Simulation summary

* orthorhombic Cd2ZnTe2Se [Cmc21], hydrogen at an interstitial site: r²SCAN+rVV10 with HSE06 band edges trap level Et − Ev (1-/1+) 1.03 eV, trap depth Ec − Et (1-/1+) 0.72 eV
* monoclinic HfZrO4 [P21], zirconium monovacancy: HSE trap level Et − Ev (4-/2-) 1.94 eV, trap depth Ec − Et (4-/2-) 3.80 eV
* orthorhombic Ba2VN3 [Cmce], hydrogen at an interstitial site: r²SCAN with HSE06 band edges trap level Et − Ev (1-/1+) 1.91 eV, trap depth Ec − Et (1-/1+) 0.49 eV
* NdBi2O4Br [P4/mmm], Br vacancy: DD-RSH-CAM (remark: 4f levels left out) trap level Et − Ev (0/1+) 2.67 eV, donor ionization energy (0/1+) 0.00 eV
* β-Mg2V2O7, lithium at the magnesium position, site multiplicity 2, Wyckoff letter i, coordinates 0.01, 0.29, 0.08: HSE (remark: further charges may be stable) trap level Et − Ev (2+/3+) 0.38 eV, trap depth Ec − Et (2+/3+) 4.14 eV, trap level Et − Ev (1-/2+) 1.29 eV, trap depth Ec − Et (1-/2+) 3.22 eV
* AgCuZnSnSe4 [I-4], F on Se's site: HSE trap level Et − Ev (1-/1+) 0.63 eV, trap depth Ec − Et (1-/1+) 0.16 eV
* tetragonal BaZrN2 [P4/nmm], nitrogen monovacancy, 2c site (0.25, 0.25, 0.68): HSE (remark: further charges may be stable) trap level Et − Ev (1+/2+) 1.08 eV, trap depth Ec − Et (1+/2+) 0.99 eV, trap level Et − Ev (0/1+) 2.07 eV, donor ionization energy (0/1+) 0.00 eV
* AgVO3·H2O [Pnma], Si on V's site: r²SCAN+rVV10 with HSE06 band edges (remark: further charges may be stable) acceptor ionization energy (1-/0) 1.34 eV, trap depth Ec − Et (1-/0) 1.99 eV
* RbDyO2 [R-3m], O vacancy: HSE (remark: further charges may be stable; 4f levels left out) trap level Et − Ev (1+/2+) 2.72 eV, trap depth Ec − Et (1+/2+) 2.36 eV, trap level Et − Ev (0/1+) 4.17 eV, donor ionization energy (0/1+) 0.91 eV
* triclinic Ag6Mo10O33 [P-1], molybdenum monovacancy, site multiplicity 2, Wyckoff letter i, coordinates 0.18, -0.0, 0.68: r²SCAN with HSE06 band edges (remark: further charges may be stable) trap level Et − Ev (2-/1-) 0.83 eV, trap depth Ec − Et (2-/1-) 2.29 eV, trap level Et − Ev (3-/2-) 2.13 eV, trap depth Ec − Et (3-/2-) 0.99 eV, trap level Et − Ev (4-/3-) 2.41 eV, trap depth Ec − Et (4-/3-) 0.71 eV
* orthorhombic Cd4Te3S [Pmn21], sulfur on the cadmium site, site 2a: 0 0.83 0.46: r²SCAN+rVV10 with HSE06 band edges (remark: further charges may be stable) trap level Et − Ev (0/1+) 0.28 eV, donor ionization energy (0/1+) 1.36 eV, trap level Et − Ev (2-/0) 1.11 eV, trap depth Ec − Et (2-/0) 0.53 eV
* tetragonal CaC2 [I4/mmm], boron at the carbon position: r²SCAN with HSE06 band edges trap level Et − Ev (0/1+) 2.54 eV, donor ionization energy (0/1+) 0.07 eV
* triclinic C16H16O5S [P-1], fluorine at the oxygen position, site multiplicity 2, Wyckoff letter i, coordinates 0.1, 0.23, 0.45: HSE (remark: further charges may be stable) trap level Et − Ev (0/1+) 1.19 eV, donor ionization energy (0/1+) 2.61 eV
* monoclinic Pr4Ga2O9 [P21/c], interstitial gallium: r²SCAN with HSE06 band edges (remark: further charges may be stable; 4f levels left out) trap level Et − Ev (1+/3+) 2.75 eV, trap depth Ec − Et (1+/3+) 2.40 eV
* BaLa2O4 [Fd-3m], interstitial La: DD-RSH-CAM trap level Et − Ev (2+/3+) 5.20 eV, trap depth Ec − Et (2+/3+) 1.00 eV
* rutile SnO2 [P42/mnm], tin monovacancy: HSE (remark: the host may rearrange around v_Sn(-1); v_Sn can rearrange into a lower defect) trap level Et − Ev (3-/1-) 2.26 eV, trap depth Ec − Et (3-/1-) 0.58 eV
* ScAlCO [P63mc], Sc vacancy: DD-RSH-CAM trap level Et − Ev (3-/2-) 1.20 eV, trap depth Ec − Et (3-/2-) 1.29 eV
* Ba(PF6)F [P-1], Y on Ba's site: HSE trap level Et − Ev (1-/1+) 5.64 eV, trap depth Ec − Et (1-/1+) 3.05 eV
* Hg4BeSe5 [I-4], F on Se's site, site 8g at 0.08 0.82 0.79: r²SCAN+rVV10 with HSE06 band edges trap level Et − Ev (0/1+) 0.62 eV, donor ionization energy (0/1+) 0.00 eV
* trigonal Ag2InAlO4 [P-3m1], fluorine at the oxygen position, 2d site at (1/3, 2/3, 0.09): HSE trap level Et − Ev (0/1+) 1.99 eV, donor ionization energy (0/1+) 0.06 eV
* GeNb2Te4 [P21/c], Sb on Te's site, site 4e at 0.06 0.01 0.38: r²SCAN+rVV10 with HSE06 band edges acceptor ionization energy (1-/0) 0.03 eV, trap depth Ec − Et (1-/0) 0.21 eV
* monoclinic Sr6SeS5 [C2/m], strontium monovacancy, Wyckoff position 8j (0.25, 0.33, 0.75): r²SCAN+rVV10 with HSE06 band edges trap level Et − Ev (2-/1-) 1.14 eV, trap depth Ec − Et (2-/1-) 2.21 eV
* orthorhombic Mg2ZnO3 [Cmc21], hydrogen at an interstitial site: DD-RSH-CAM trap level Et − Ev (1-/1+) 5.39 eV, trap depth Ec − Et (1-/1+) 0.90 eV
* β-Si3N4, complex of hafnium at the silicon position and boron at the silicon position: r²SCAN acceptor ionization energy (1-/0) 0.43 eV
* zinc blende SiC, complex of hydrogen at an interstitial site and phosphorus at the silicon position: r²SCAN trap level Et − Ev (0/2+) 0.92 eV
* α-quartz SiO2 [P3221], Ga on Si's site next to N on O's site: PBE0 (remark: the host may rearrange around Ga_Si–N_O(+3); Ga_Si–N_O(+3) may not be converged) trap level Et − Ev (1+/3+) 1.36 eV
* Sr3Ga2P4 [C2/c], Ga on Sr's site, site 8f at 0.12 0.37 0.54: r²SCAN with HSE06 band edges (remark: further charges may be stable) trap level Et − Ev (1-/1+) 0.53 eV, trap depth Ec − Et (1-/1+) 1.24 eV
* α-quartz GeO2 [P3121], hydrogen at an interstitial site: PBE0 (remark: the host may rearrange around H_i(-1)) trap level Et − Ev (1-/1+) 5.19 eV
* monoclinic HfO2, complex of lutetium at the hafnium position and barium at the hafnium position: r²SCAN (remark: the host may rearrange around Ba_Hf–Lu_Hf(-1)) trap level Et − Ev (3-/1-) 1.10 eV
* orthorhombic Cu2ZnGeS4, germanium monovacancy: HSE trap level Et − Ev (1+/2+) 0.16 eV, trap depth Ec − Et (1+/2+) 1.61 eV, trap level Et − Ev (3-/2-) 1.55 eV, trap depth Ec − Et (3-/2-) 0.22 eV
* orthorhombic BaSc2Te4 [Pnma], zirconium at the scandium position, 4c site (0.08, 0.25, 0.9): DD-RSH-CAM trap level Et − Ev (0/1+) 0.92 eV, donor ionization energy (0/1+) 0.24 eV
* monoclinic YCuSe2 [C2/m], yttrium on the copper site: HSE (remark: further charges may be stable) trap level Et − Ev (1+/2+) 1.33 eV, trap depth Ec − Et (1+/2+) 0.64 eV